Relaxed structures from a DFT study of the gas-phase protolysis RhF6 + CH3CH2OH → Rh(CH3CH2O)F5 + HF

They can include metastable forms and fragments. Learned potentials proposed many of the starting structures.

A free molecule (2 C, 5 F, 5 H, 1 O and 1 Rh atoms, doublet), relaxed in ωB97X-D3(BJ):
14
pbc="F F F"
Rh -0.374 0.413 1.857
C 0.817 -0.584 -2.179
H 0.196 -0.611 -3.086
H 1.644 0.123 -2.341
H 1.236 -1.586 -2.01
C -0.027 -0.155 -1.002
H -0.925 -0.795 -0.796
H -0.531 0.839 -1.117
O 0.657 -0.104 0.182
F -1.821 -0.61 1.252
F -1.281 0.879 3.363
F 0.357 -1.072 2.594
F 1.065 1.439 2.4
F -1.013 1.824 0.884

A free molecule (2 C, 5 F, 5 H, 1 O and 1 Rh atoms, quartet), relaxed in ωB97X-D3(BJ):
14
pbc="F F F"
Rh -0.426 -0.159 1.882
C 0.461 -0.195 -2.343
H 1.241 -0.97 -2.35
H 0.779 0.631 -2.997
H -0.468 -0.623 -2.748
C 0.24 0.33 -0.944
H 1.14 0.81 -0.477
H -0.507 1.153 -0.858
O -0.126 -0.646 -0.046
F -0.674 0.302 3.625
F -1.192 1.395 1.277
F -2.065 -1.009 1.856
F 1.218 0.718 1.846
F 0.378 -1.738 2.276

The reactants' complex (2 C, 6 F, 6 H, 1 O and 1 Rh atoms, quartet), relaxed in ωB97X-D3(BJ):
16
pbc="F F F"
Rh 0.274 0.418 2.397
F 0.144 -1.384 1.494
F 0.412 2.049 3.174
F 1.567 0.78 1.153
F -1.066 -0.125 3.472
F 1.549 -0.243 3.551
F -0.995 1.073 1.168
C -0.336 -0.129 -2.895
H -1.383 -0.377 -3.123
H -0.119 0.875 -3.288
H 0.317 -0.852 -3.406
C -0.095 -0.156 -1.405
H -0.685 0.606 -0.817
H 0.927 0.159 -1.076
O -0.39 -1.341 -0.798
H -0.121 -1.355 0.401
